Calculated properties

rev-vdW-DF2 predicts that Mo(N(CH3)2)4 adsorbed on Mo(110) precovered with 4.6 H per nm² (1.75 nm² cell) (remark: this method missed its lab check on clean surfaces; an adsorbed state may be short-lived) has a ΔΔE_ads vs. clean surface (positive = weaker binding) of 0.20 eV.
r²SCAN+rVV10//rev-vdW-DF2 gives SiH3 adsorbed on a (0001) ruthenium surface already carrying 1.9 acetylacetonate groups per square nanometer (1.59 nm² cell, acac: acetylacetonate) (remark: the same calculation in rev-vdW-DF2 missed its lab check on clean surfaces; a bond is so stretched that an adsorbate may be little more than its pieces; the clean surface's cell may differ in width) a ΔΔE_ads vs. clean surface (positive = weaker binding) of 0.24 eV.